With SevenNet-0 (machine-learned potential), we obtain for AlLaSn in P6₃/mmc an elastic constant C44 of 16.28 GPa, a Poisson's ratio (Hill average) of 0.366, a longitudinal speed of sound in a polycrystal of 3.666 km/s, a transverse speed of sound in a polycrystal of 1.688 km/s and an elastic Debye temperature of 188.6 K.
With mTASK, we obtain for Hf₄TaW₃Si₄ in I-42m (ε_biax = -2.25% in the (001) plane, all other strains zero) (remark: doubtful) a density of states within about 0.4 eV of the Fermi level of 0.376 states/eV per atom.
Calculations on Bi₃SbNb₄O₁₆ in P1 with r2SCAN yield an energy of formation of -2.29 eV per atom.
With PBEsol, we obtain for δ3-MoN a density of states within about 0.4 eV of the Fermi level of 0.406 states/eV per atom.